{"formula": "BiCrS2Br2", "sg": "Pmm2", "case": "uniaxial strain ∥ [010]: +2.4%", "xc": "rev-vdW-DF2", "lattice constant a [Å]": 3.742, "lattice constant b [Å]": 5.298, "lattice constant c [Å]": 8.096, "density [g/cm³]": 5.018, "mean distance to the nearest neighbour [Å]": 2.610, "shortest distance from Br to its first shell of neighbours [Å]": 2.534}
{"formula": "YSc2InAs4", "sg": "I4/mmm", "xc": "HSE06", "calculated band gap [eV]": 0.00}
{"formula": "ZrO2", "sg": "P42/nmc", "measured": "static permittivity 26 (tetragonal, ceramic, 298 K, at 100 kHz)", "xc": "PBE", "static dielectric constant": 92.1}
{"formula": "Pb2HfSnO6", "sg": "P4/m", "xc": "mBJ", "calculated smallest direct gap [eV]": 3.425}
{"formula": "InGaScAlO6", "sg": "Cm", "case": "under biaxial strain of +0.75% in the (001) plane", "xc": "PBE", "volume [Å³ per atom]": 12.3}
{"formula": "Ga4P3", "sg": "R-3m", "xc": "r2SCAN+rVV10", "calculated band gap [eV]": 0.00}
{"formula": "In2Ga2Se3Te", "sg": "Cm", "case": "under biaxial strain of +2% in the (100) plane", "xc": "HSE06@PBE", "remark": "doubtful: the step to a band edge, which was taken from another method's bands, may not hold here", "calculated band gap [eV]": 0.00}
{"formula": "MnO2", "sg": "P4_2nm", "case": "under biaxial strain of -2% in the (001) plane", "xc": "PBE", "electron effective mass [electron masses]": 1.17}
{"formula": "LuAlSe3", "sg": "C2/m", "xc": "PBE", "electron effective mass [electron masses]": 0.53}
{"formula": "Ba2CdGeO5", "sg": "Pmm2", "xc": "revPBE", "volume [Å³ per atom]": 17.9}
{"formula": "PdNi3Ge2Si2", "sg": "Pm", "xc": "PBEsol", "formation energy [eV per atom]": -0.48}
{"formula": "Li2BiSbS4", "sg": "Pmma", "xc": "PBEsol", "volume [Å³ per atom]": 20.8}